formula; symmetry; case; method; remark; result
wurtzite AlN with Ca on 25% of the cation sites and Ge on 25% of the cation sites; -; stress-free, one quasi-random Al24Ca12Ge12N48 cell, uniform polarization reversal through the layered hexagonal structure; HSE06 on r2SCAN+rVV10 geometries; -; calculated energy gap (at the transition state) 2.02 eV
GaN(10-10), with one NH2 on each top Ga and one H on each top N; -; "F atom (no bond to the surface; accepting 3 H bonds from N) of reacted HF (split into F (with no bond to the surface) and H (on N)), coverage 1.01 per nm²"; PBEsol ΔSCF on r2SCAN+rVV10 geometries; "not checked against measurements; other products may be lower"; F 1s core-level shift (CLS) from the line of F bound to H in gas-phase HF -7.41 eV
monoclinic ZrO2; P21/c; Co on Zr's site, charge -2, spin 3/2, about C1 symmetry, nucleus: O with 3 Zr at 2.10 to 2.19 Å and 1 Co at 2.32 Å, 2.32 Å from the atom with the most spin; PBEsol on HSE06 geometries; -; "¹⁷O hyperfine coupling (A_xx + A_yy + A_zz)/3 -9.89 MHz; axial component of the ¹⁷O hyperfine tensor, (A∥ − A_iso)/2 -2.11 MHz; ¹⁷O quadrupole coupling constant -1.20 MHz; spin density integrated over the atom's Voronoi cell 0.032 electrons"
Hf in place of one Sc atom 4.8 Å below the Sc-terminated ScSi(010) surface; -; axes c < a < b; RPBE on rescaled rev-vdW-DF2 geometries; "the same calculation in rev-vdW-DF2 missed its lab check on pure metals; run without spin, though it may be magnetic"; ΔE_sub (Hf from Hf(s), Sc to Sc(s)) 0.12 eV
gaseous InEt(hmds); -; name: (bis(trimethylsilyl)amido)(ethyl)indium; binary-encounter-Bethe (BEB) theory on G0W0 levels//ωB97X-D3(BJ); not checked against measurements; peak position of the electron-impact ionization cross section 69 eV
amorphous SiO2 with a surface OH density of 4.1 nm⁻²; -; band of the O-H stretch of hydrogen-bonded OH bonded to Ru and Si (one mode per cell) at the reacting site before the step O-H* + O-Ru(C5H5)* → (O)2Ru* + CpH (earlier: RuCp2 binds at O-H and loses Cp as CpH), cell area 1.5 nm²; rev-vdW-DF2; one small patch, and a learned potential made the glass; average bond length for the stretching mode 1.001 Å
SiH3N(CH3)2* → N(CH3)2* + SiH3* on C54-TiSi2(111) (Si-terminated) with 4.4 CH3CH(CH3)O/nm² preadsorbed; -; surface cell area 1.36 nm²; harmonic transition-state theory on r2SCAN+rVV10//rev-vdW-DF2; "the same calculation in rev-vdW-DF2 missed its lab check on clean surfaces' barriers; the surface itself rearranges; the layer rearranges into a lower form than its reference; an adsorbed state may be short-lived; it may split as it lands; the layer has a lower arrangement that the search missed; counts from the reactant's rearranged layer; the top may be too high, as its layer is in a higher form than the reactant's; the search may have missed a lower arrangement of the layer; may be too fast, as any rise to the separated fragments isn't counted"; "decadic logarithm of the forward rate coefficient in s⁻¹ at 200 °C -21.9; decadic logarithm of the forward rate coefficient in s⁻¹ at 300 °C -16.4; decadic logarithm of the forward rate coefficient in s⁻¹ at 400 °C -12.5"
bixbyite In2O3; Ia-3; O-site N (N_O), overall spin moment 0 μB when the defect charge is +5, 1 μB when it is +4; DD-r2SCAN; "it has rearranged away from the named sites; an unsure charge correction; the same atoms are lower as another defect; such values missed their lab check"; emission linewidth at 0 K for electron capture by the +5 charge state 0.53 eV
reaction SiH3Cl* → SiH3* + Cl* on Si-terminated tetragonal MoSi2(112) precovered with 4.0 N(CH3)2 per nm²; -; surface cell area 1.24 nm²; harmonic transition-state theory on rev-vdW-DF2; "this method missed its lab check on clean surfaces' barriers; an adsorbed state may be short-lived; the barrier may be too low, as DFT didn't follow the whole path"; lg(k_rev/s⁻¹) at 300 °C, site-normalised, unit coverages -4.3
hexagonal NbN; P-6m2; N-site Ir (Ir_N), chemical potentials bounded by the elemental phases or spontaneous vacancy formation, competing compounds not considered; RPBE on r2SCAN geometries; not checked against measurements; "dissolution energy of Ir from bulk Ir (Nb-rich) 6.61 eV; dissolution energy of Ir from bulk Ir (N-rich) 8.52 eV"
Ti_Co at the Σ9 (221)[1-10] STGB in fluorite-type CoSi2; -; areal solute density 0.79 atoms/nm²; PBEsol; not checked against measurements; ΔE_seg, most stable site, referenced to the like site in bulk CoSi2 (negative for binding) -2.19 eV
orthorhombic Si2N2O; Cmc2_1; Si-site Cr (Cr_Si), charge 0, spin 1, about C1 symmetry, nucleus: N with 2 Si at 1.71 Å and 1 Cr at 1.83 Å, 1.83 Å from the atom with the most spin; r2SCAN on HSE06 geometries; -; "¹⁴N NQCC -1.40 MHz; spin density integrated over the atom's Voronoi cell 0.029 electrons"
monoclinic HfO2; P2_1/c; S–S complex (S_O–S_O), +1 charge state, spin-1/2, at O sites with 3 and 3 Hf neighbors at average distances of 2.08 and 2.08 Å respectively, near-C1 symmetry; DD-PBE0 on HSE06 geometries; this charge is never the stable one; "total hafnium spin population 0.09 electrons; total oxygen spin population 0.15 electrons; total sulfur spin population 0.76 electrons"
a-In-Zn-O (cation ratio In:Zn = 2:1); -; "O atom (bonded to 4 In; 3.60 Å from the defect) at an O vacancy holding two H (charge +2; as one H on metal and a hydroxyl; the missing O was bonded to 4 In; nearest metals In at 1.9 Å, In at 2.4 Å, In at 2.5 Å, In at 2.9 Å and Zn at 3.5 Å)"; HSE06 on r2SCAN geometries; "such values missed their lab check; a learned potential made the glass"; ¹⁷O quadrupole coupling C_Q (eQV_zz/h) -1.70 MHz
fluorinated wurtzite ZnO(10-10) with 11.9 F/nm²; -; ligand transfer F* + CH3COOH → CH3COO* + HF, which hands CH3COO to a top Zn atom (originally bonded to 4 F and 1 O), 1.34 nm² surface cell; ωB97M-V//r2SCAN+rVV10; "not checked against measurements; the surface is metastable, as it has a lower form"; "ΔE_ads before reaction (negative if bound) -1.25 eV; overall reaction energy, separated reactants to separated products -0.32 eV; E(adsorbed products) − E(separated reactants) -0.77 eV; energy of the desorbed gaseous product relative to its adsorbed state 0.45 eV; energy of the separated products relative to the separated reactants, in the most stable surface configuration found -0.43 eV"
antipolar orthorhombic Pbca HfO2 with a lutetium cation fraction of 6.25% and a compensating oxygen-vacancy concentration of 1.56% of O sites; -; epitaxially strained to the (111) plane of the polar phase at -2% biaxial strain, in its own lowest-energy orientation, single Hf30Lu2O63 SQS; HSE06 on r2SCAN+rVV10 geometries; not checked against measurements; relative energy (polar Pca2_1 film = 0) -11.2 meV per formula unit